DFT results

Task: estimate the HSE06 result for the Li(Al)-S(N) associate in 2H-aluminum nitride (charge +1, spin 1, about Cs symmetry, nucleus: Li with 4 N at 1.87 to 2.34 Å, 1 S at 2.27 Å and 1 Al at 2.55 Å, part of the defect, 2.1 Å from the atom with the most spin).
Answer: p contribution to the site's PAW-sphere spin magnetisation 0.006 electrons